Simulation summary

Task: estimate the harmonic transition-state theory on RPBE//rev-vdW-DF2 result for on Mo(111), the step Mo(cyclo-C(CHCH3)CHCHCHCHCH)(a) → Mo(a) + cyclo-C(CHCH3)CHCHCHCHCH(a) (remark: a much lower path may exist; an earlier saddle may be higher; no saddle, and the path may rise further).
Answer: log10(k_1/s⁻¹), forward step, T = 200 °C -4.1, log10(k_1/s⁻¹), forward step, T = 300 °C -1.2, log10(k_1/s⁻¹), forward step, T = 400 °C 0.9 and common logarithm of the rate constant of the back reaction in s⁻¹ per site, at 300 °C and unit coverages 4.6

Q: What does LAK on r2SCAN geometries give for an O atom (bonded to 2 In and 1 Zn at 1.92 to 2.14 Å) in InGaZnO4 (amorphous, quench rate = 270 K/ps) (defect-free, melt-quenched sample 1) (remark: such values missed their lab check; a learned potential made the glass)?
A: The ¹⁷O quadrupole coupling constant (C_Q) is 4.78 MHz.

Task: estimate the transition-state theory on HSE06-D3(BJ)//r2SCAN+rVV10 result for the reaction O-H* + HfCp(NMe2)3 → O-Hf(C5H5)(NMe2)2* + HNMe2 (HfCp(NMe2)3 = (cyclopentadienyl)tris(dimethylamido)hafnium) at a full inhibitor layer of iodoethane (bound by EtI → C2H5* + I*; 1.7 per nm²) on amorphous HfO2 with 6.7 OH per nm² (1.19 nm² cell, gas at 10 Pa) (remark: not checked against measurements; a spectator ligand has slipped on or left its metal; from a constrained structure, not a true saddle; one patch of a glass that a learned potential made; with estimated vibrations).
Answer: log10 of the net turnover frequency in s⁻¹ at 150 °C, neglecting competing reactions -3.6, log10 of the net turnover frequency in s⁻¹ at 250 °C, neglecting competing reactions -4.3 and log10 of the net turnover frequency in s⁻¹ at 350 °C, neglecting competing reactions -4.7

Task: estimate the rev-vdW-DF2 result for dizirconium silicide (Zr2Si) (I4/mcm, #140).
Answer: nearest-neighbor Si-Si distance 2.649 Å, d_min(Si-Zr) 2.817 Å and nearest-neighbor Zr-Zr distance 2.940 Å

Q: What does RPBE on r2SCAN+rVV10 geometries give for one Zn atom on suspended single-layer 1H-MoSe2 containing one Mo vacancy (remark: not checked against measurements; leaving the opening costs more)?
A: The permeation barrier across the sheet, referenced to the landing site is 0.00 eV.

Q: What does scalar-relativistic PBE0 give for an isolated pair of neutral Cu and La atoms (lowest electronic state found, relative to the separate atoms) (remark: not checked against measurements)?
A: The E_int at R = 2.2 Å is -1.031 eV.

Q: What does GGA-PBEsol give for brookite-phase TiO2 with 6 of the Ti sites in 8 formula units occupied by Ge (one SQS supercell, lattice and ions fully relaxed) (remark: the same calculation in r2SCAN+rVV10 missed its lab check; these methods wrongly put other TiO2 phases below rutile; the brookite cell's phonons weren't tested)?
A: The energy relative to rutile is 88.7 meV per formula unit.

Task: estimate the r2SCAN-D4//PBE0-D3(BJ) result for the gas-phase reaction As(OiPr)3 + NH3 → As(NH2)(OiPr)2 + iPrOH (remark: not checked against measurements; the barrier from the reactants' complex may be much higher).
Answer: one-step barrier height in enthalpy at 298 K with respect to the free reactants 87.3 kJ/mol

Q: What does scalar-relativistic CCSD(T) give for an isolated pair of neutral H and Sc atoms (lowest electronic state found, relative to the separate atoms) (remark: not checked against measurements)?
A: The E_int at R = 1.2 Å is 0.740 eV, the E_int at R = 1.3 Å is -0.493 eV and the E_int at R = 1.4 Å is -1.320 eV.

Task: estimate the binary-encounter-Bethe (BEB) theory on Hartree-Fock orbitals with an ωB97M-V threshold result for gaseous IrO2I (name: iododioxoiridium) (remark: not checked against measurements; Hartree-Fock's electronic state may differ from DFT's).
Answer: electron-impact total ionization cross section (TICS) at 10 eV 0.0296 Å², electron-impact total ionization cross section (TICS) at 12 eV 0.502 Å², electron-impact total ionization cross section (TICS) at 15 eV 1.68 Å², electron-impact total ionization cross section (TICS) at 20 eV 4.02 Å², electron-impact total ionization cross section (TICS) at 30 eV 7.52 Å² and electron-impact total ionization cross section (TICS) at 50 eV 10.4 Å²

Q: What does DFT-LDA give for orthorhombic Pca2_1 ZrO2 doped with Ge on 6.25% of the cation sites, with uncompensated vacancies on 3.12% of the O sites (no applied stress, random alloy modelled by one Zr30Ge2O62 SQS, single-domain, axis convention: 1 the longest axis, 3 parallel to P on the fluorite-referenced branch) (remark: not checked against measurements; functionals disagree widely)?
A: The e33 piezoelectric coefficient is -2.80 C m⁻².

Q: What does r2SCAN+rVV10//rev-vdW-DF2 give for AlH2Cl adspecies on the Al termination of RuAl(100) (remark: the same calculation in rev-vdW-DF2 missed its lab check)?
A: The adsorption energy, with more negative values meaning stronger binding is -2.70 eV and the formation energy E_f with respect to solid aluminum and gaseous HCl and H2 is -2.80 eV.

Task: estimate the LAK on r2SCAN geometries result for an O atom (neighbours Zn at 1.90 Å (which has 3 O), Zn at 1.97 Å (4 O), Ga at 2.07 Å (4 O), Zn at 2.11 Å (4 O); 2.58 Å from the defect) at an O vacancy (charge +1; the missing O was bonded to 1 Ga and 3 Zn; nearest metals Ga at 2.0 Å, Zn at 2.1 Å, Zn at 2.3 Å, Zn at 2.4 Å and Zn at 3.5 Å) in amorphous Ga-Zn oxide (Ga:Zn = 1:2) (remark: not checked against measurements; a learned potential made the glass; this form is never the stable one in HSE06).
Answer: ¹⁷O isotropic hyperfine coupling constant -95.0 MHz, ¹⁷O hyperfine coupling A_xx (smallest-magnitude principal value) -86.0 MHz, oxygen-17 principal hyperfine parameter A of intermediate magnitude -86.0 MHz and ¹⁷O hyperfine tensor eigenvalue of greatest magnitude -112 MHz

Q: What does rev-vdW-DF2//r2SCAN+rVV10 give for an inhibitor layer of (dimethylamino)dimethyl(3,3,3-trifluoropropyl)silane (bound by SiMe2(C2H4CF3)(NMe2) + H* → SiC5H10F3* + C2H7N) on SiOCH model surface of methylated a-SiO2 (2.8 Si-CH3/nm², 1.4 OH/nm²) (1.45 nm² surface unit cell) (remark: r2SCAN+rVV10 missed its lab check on layers' densities and losses; another form might fill its gaps; one patch of a glass that a learned potential made; the slab may have a lower form)?
A: The saturation packing density, limited by available sites or by a loss of over 0.5 eV in energy gain relative to the first molecule is 0.7 molecules per nm².

Q: What does r2SCAN+rVV10 give for HCl/Si(111):Cl, with each top-layer Si bonded to a single Cl (molecular adsorbate, areal density 0.87 nm⁻²) (remark: not checked against measurements)?
A: The E_ad (negative values indicate attraction to the surface) is -0.15 eV.

Q: What does ωB97M-V//ωB97X-D3(BJ) give for the gas-phase dissociative ionization e⁻ + GeBrI → GeI + Br⁺ + 2 e⁻ (remark: not checked against measurements)?
A: The E_th (thermochemical, 0 K) is 14.98 eV.